Within r2SCAN, AuRhZr6 [#200] is found to have an atomic volume of 20 Å3/atom.
Mo3Se3I [#148] was studied in r2SCAN, where its EFG V_zz (I) equals 21.8 ×10²¹ V/m², its I-site field-gradient asymmetry parameter equals 0.00, its size of the I NMR quadrupolar coupling C_Q equals 363 MHz and its frequency of the uppermost I NQR line equals 109 MHz.
Within HSE06, GaCuP2Cl4 [#68] is found to have a theoretical bandgap of 4.2 eV.
Within r2SCAN, Ti4Rh5In [P4/mmm] (remark: metallic, and in good metals electrons carry most of the heat) is found to have a B/G of 3.63, a longitudinal sound velocity v_L of 5.33 km/s, a speed of sound (transverse waves) of 2.39 km/s, a mean sound speed of 2.70 km/s, a θ_D of 325 K and an amorphous limit of the lattice thermal conductivity of 0.92 W/m-K.
Within r2SCAN, GaCo2Ca [#194] is found to have a size of the Co NMR quadrupolar coupling C_Q of 17.7 MHz, a frequency of the uppermost Co NQR line of 3.79 MHz, an EFG V_zz (Ga) of 15.1 ×10²¹ V/m², a Ga-site field-gradient asymmetry parameter of 0.00, a size of the Ga NMR quadrupolar coupling C_Q of 62.3 MHz and a frequency of the uppermost Ga NQR line of 31.1 MHz.
Ir2BaSi2 [#70] was studied in r2SCAN, where its electron occupation of the 5p subshell per barium atom equals 6.0, its barycentre of the filled part of the Ba 5p band referenced to the Fermi energy equals -13.67 eV, its electron occupation of the 5d subshell per iridium atom equals 8.2, its barycentre of the filled part of the Ir 5d band referenced to the Fermi energy equals -3.80 eV, its electron occupation of the 3p subshell per silicon atom equals 2.9 and its barycentre of the filled part of the Si 3p band referenced to the Fermi energy equals -4.24 eV.
PdSeF6 [#148] was studied in HSE06, where its theoretical bandgap equals 2.9 eV.
Within r2SCAN, CuAg5Au2 [Pbam] is found to have a theoretical SOC-corrected band gap of 0.00 eV.
Within r2SCAN, MnNb3Ta4 [#123] is found to have an atomic volume of 17 Å3/atom.
BaIn2Sb [P4mm] was studied in r²SCAN+rVV10, where its worst-axis ρ_0λ equals 342 ×10⁻¹⁶ Ω m².
CsPaAs2 [R-3m] was studied in r²SCAN+rVV10, where its electron effective mass m_n* (density of states) equals 12 m0, its effective conduction band density of states (300 K) equals 1e+21 per cm³, its energy difference between the first and second conduction bands equals 0.10 eV, its hole effective mass m_p* equals 1.3 m0, its effective hole mass for density of states calculations equals 7.8 m0 and its effective density of states in the valence band at 300 K equals 5.4e+20 per cm³.
Ce2SrPN5 [#140] was studied in r2SCAN, where its E(VB) − E(VB−1) equals 0.16 eV.
CdNaBr3 [#148] was studied in r²SCAN+rVV10, where its shortest Cd–Br bond length equals 2.75 angstrom and its shortest Na–Br bond length equals 2.87 angstrom.
Within r2SCAN, AuCuLa4 [#62] is found to have an electron occupation of the 5d subshell per gold atom of 9.5 and a barycentre of the filled part of the Au 5d band referenced to the Fermi energy of -4.83 eV.
Within r²SCAN+rVV10, Bi3EuO4Cl3 [#107] is found to have a local magnetic moment on Eu of 6.48 Bohr magnetons.
Pt12Mn3Sb [#123] was studied in r2SCAN, where its D(E_F) with spin-orbit interaction equals 0.67 per eV per atom.
Cu2Ca2Si [#15] was studied in r2SCAN, where its 11 component of the elastic stiffness tensor in Voigt notation equals 105 GPa, its 12 component of the elastic stiffness tensor in Voigt notation equals 34.6 GPa, its 13 component of the elastic stiffness tensor in Voigt notation equals 52.6 GPa, its 22 component of the elastic stiffness tensor in Voigt notation equals 99.9 GPa, its 23 component of the elastic stiffness tensor in Voigt notation equals 39.5 GPa and its 33 component of the elastic stiffness tensor in Voigt notation equals 101 GPa.
Ni12La2P7 [#174] was studied in r2SCAN, where its unscreened plasma energy of the conduction electrons equals 2.07 eV, its minimum Drude plasma frequency over polarization directions equals 1.38 eV, its energy of the lowest-lying plasmon equals 18.06 eV, its plasmonic quality factor −ε_1/ε_2 at 633 nm equals 0.07, its solar absorptance of an opaque sample equals 46 % and its visible light transmittance of a 10 nm film equals 35 %.
Within r²SCAN+rVV10 shifted to the HSE06 gap, Sr4GeBr4 [C2/m] is found to have a theoretical blueshift of the absorption onset from the bandgap of 0.05 eV, a photon energy hν at the 10 per micron onset of direct absorption of 2.05 eV, an α at 589 nm (direct transitions only) of 13 per μm and an ideal solar conversion efficiency of a 0.5 micron thick PV cell without phonon-assisted absorption of 28.1 %.
Within HSE06, NpMnI6 [#162] is found to have a theoretical E_g^dir of 1.96 eV.
TaCsSBr4 [#5] was studied in r²SCAN+rVV10, where its atomic volume equals 32 Å3/atom.
PtYb [#62] was studied in r2SCAN, where its average Bader volume of Yb equals 15.7 Å3 and its average Bader volume of Pt equals 27.8 Å3.
SrLiSb [#62] was studied in r²SCAN+rVV10, where its K_0 equals 37 GPa.
Within r2SCAN, HfSrNaSbO6 [#216] is found to have a ΔE_f of -2.7 eV per atom.
Within r²SCAN+rVV10, Tl2CeBiS4 [P2/m] is found to have an average Bader volume of Tl of 30.3 Å3, an average Bader volume of Ce of 20.3 Å3, an average Bader volume of Bi of 22.3 Å3 and an average Bader volume of S of 29.1 Å3.
BiCaNaCl6 [#163] was studied in r²SCAN+rVV10, where its electron occupation of the 6s subshell per bismuth atom equals 2.0, its Bi 6s-band center vs. VBM (occupied states) equals -8.57 eV, its electron occupation of the 6p subshell per bismuth atom equals 1.8, its electron occupation of the 3p subshell per chlorine atom equals 5.6 and its Cl 3p-band center vs. VBM (occupied states) equals -1.45 eV.
Within r2SCAN, In4Zn2La3 [#12] is found to have a shortest Zn–In bond length of 2.70 angstrom, a shortest La–Zn bond length of 3.27 angstrom and a shortest La–In bond length of 3.37 angstrom.
Within r2SCAN, NiCoLaSi2 [#119] is found to have an ε″ (interband, 3 eV) of 12 and an ε″ (interband, 5 eV) of 9.2.
CrIr [Pnma] was studied in r2SCAN, where its chromium 3d density of states at the Fermi energy per eV per chromium atom equals 0.90 and its iridium 5d density of states at the Fermi energy per eV per iridium atom equals 0.60.
Within r2SCAN, In2Rh3Mg [#164] is found to have a plasma energy ħω_p of 4.30 eV, a v_F,rms of 6.64 ×10⁵ m/s, an electrical resistivity times electron MFP of 21.7 ×10⁻¹⁶ Ω m², an ω_p,min of 3.26 eV, a largest principal plasma frequency of 4.73 eV and a ρλ along the most favorable axis of 18.8 ×10⁻¹⁶ Ω m².
CeTe [Pm-3m] was studied in r²SCAN+rVV10, where its plasma energy ħω_p equals 2.56 eV, its v_F,rms equals 3.46 ×10⁵ m/s, its electrical resistivity times electron MFP equals 28.7 ×10⁻¹⁶ Ω m² and its transport spin polarization equals 24 %.
Within r²SCAN+rVV10, ULiK2Se4 [#10] is found to have a net magnetic moment μ of 0.0 μ_B/atom.